DFT results

| Formula | Symmetry | Case | Method | Energy of formation [eV] |
|---|---|---|---|---|
| ordered SrGa$_{1.5}$Al$_{0.5}$ | P-6m2 | neutral $\mathrm{Al_{i}}$, vs. pure elements, 24 atoms/cell | GGA-PBEsol | 0.9 |